β-(InxGa1−x)2O3 (x = 0.125)–β-Al0.5In0.25Ga1.25O3 heterointerface grown on β-Al0.5In0.5GaO3(001)
functional: a dielectric-dependent hybrid with spin–orbit coupling
remark: this method failed a lab check: barrier for holes
valence band lineup (β-In0.25Ga1.75O3 measured from β-Al0.5In0.25Ga1.25O3): -0.0864 eV

Pnma Sr2Si(001) on Pmc21 AlInN2(010) [wurtzite (10-10)], fit 2
functional: r2SCAN+rVV10 with HSE06 band edges
valence band lineup (Sr2Si measured from AlInN2): 1.60 eV
conduction band lineup (Sr2Si measured from AlInN2): -0.120 eV

film of trigonal Se(10-10) on cubic SrTiO3(110)
functional: r2SCAN+rVV10 with HSE06 band edges
valence band lineup (Se measured from SrTiO3): 1.76 eV
conduction band lineup (Se measured from SrTiO3): -0.00163 eV

Fm-3m Pd(100) on R-3m ScAlCO(01-12)
functional: r2SCAN+rVV10
smallest cross-interface atomic separation: 2.10 Å
interfacial dipole energy: 1.64 eV

body-centered cubic Ta(110)/orthorhombic ThS2(001) junction
functional: r2SCAN+rVV10
remark: this method failed a lab check: work of separation
ideal work of separation: 2.37 J m⁻²

Pm-3m KTaO3(100) on I-4 Cu2ZnSnS4(100)
functional: r2SCAN+rVV10 with HSE06 band edges
valence band lineup (KTaO3 measured from Cu2ZnSnS4): -2.56 eV
conduction band lineup (KTaO3 measured from Cu2ZnSnS4): -0.462 eV

Fm-3m LaS(100) on R-3m Bi(01-12)
functional: r2SCAN+rVV10
ideal work of separation: 1.06 J m⁻²
smallest cross-interface atomic separation: 3.30 Å
interfacial contact potential: -2.02 eV

Im-3m Ta(110) on I-42d CuInS2(101)
functional: r2SCAN+rVV10
smallest cross-interface atomic separation: 2.41 Å
interfacial dipole energy: -0.0869 eV

hexagonal AuSn(10-10) deposited on tetragonal ZnGeAs2(101)
functional: r2SCAN+rVV10 with HSE06 band edges
remark: this method failed a lab check: a barrier's change between two metals on one substrate
electron Schottky barrier: 0.648 eV
hole Schottky barrier: 0.373 eV

cubic IrP3(110)/cubic GaAs(110) junction
functional: r2SCAN+rVV10
ideal work of separation: 1.69 J m⁻²
smallest cross-interface atomic separation: 2.25 Å
interfacial dipole energy: -0.216 eV

La on CdTe(001)
functional: r2SCAN with HSE06 band edges
remark: this method failed a lab check: a barrier's change between two contacts on one III–V crystal; this method failed a lab check: a barrier's change between two nitrides or other such compounds on Si or Ge
electron Schottky barrier: -0.212 eV
hole Schottky barrier: 1.46 eV

cubic CoAl(110)/monoclinic CoGe(110) junction
functional: r2SCAN+rVV10
ideal work of separation: 3.77 J m⁻²
smallest cross-interface atomic separation: 2.26 Å
interfacial contact potential: 0.0841 eV

body-centered cubic Na(111)/cubic ZrB12(111) junction, lattice match 3
functional: r2SCAN+rVV10
smallest cross-interface atomic separation: 2.50 Å

cubic TiN(100)/trigonal TiS2(0001) junction
functional: r2SCAN+rVV10
remark: this method failed a lab check: work of separation
ideal work of separation: 1.48 J m⁻²

I4/m Hf5Te4(110) on R-3 MgPdF6(11-20)
functional: r2SCAN+rVV10
smallest cross-interface atomic separation: 1.88 Å
interfacial dipole energy: -4.29 eV

rhombohedral GeSb2Te4(0001)/cubic Rb2Se(111) junction
functional: r2SCAN+rVV10
ideal work of separation: 0.211 J m⁻²
smallest cross-interface atomic separation: 3.56 Å
interfacial dipole energy: 1.24 eV

tetragonal Mo3B2(100)/tetragonal BaSe3(100) junction
functional: r2SCAN+rVV10
smallest cross-interface atomic separation: 2.03 Å
interfacial dipole energy: -1.21 eV

orthorhombic perovskite GdGaO3(100)/cubic BaZrO3(110) junction
functional: r2SCAN+rVV10
ideal work of separation: 1.80 J m⁻²
smallest cross-interface atomic separation: 1.90 Å
interfacial dipole energy: 0.346 eV

cubic SrTiO3(110)/orthorhombic CaBr2(010) junction
functional: r2SCAN+rVV10
ideal work of separation: 0.761 J m⁻²
smallest cross-interface atomic separation: 2.20 Å
interfacial dipole energy: -1.12 eV

Pnma IrSi(101) on Pmc21 AlInN2(010) [wurtzite (10-10)]
functional: r2SCAN+rVV10
smallest cross-interface atomic separation: 1.81 Å
interfacial dipole energy: 1.47 eV

Fm-3m NiSi2(110) on P42/mnm TiO2(100)
functional: r2SCAN+rVV10
smallest cross-interface atomic separation: 1.69 Å
interfacial dipole energy: -0.750 eV

antifluorite Rh2P(100)/cubic CdS(100) junction
functional: r2SCAN+rVV10
remark: this method failed a lab check: work of separation
ideal work of separation: 2.31 J m⁻²

film of cubic GaP(110) on α-CaF2(110)
functional: r2SCAN+rVV10 with HSE06 band edges
valence band lineup (GaP measured from CaF2): 5.81 eV
conduction band lineup (GaP measured from CaF2): -1.47 eV

cubic LaMg2(111)/hexagonal Ru(0001) junction
functional: r2SCAN+rVV10
ideal work of separation: 3.43 J m⁻²
smallest cross-interface atomic separation: 2.43 Å
interfacial contact potential: -2.02 eV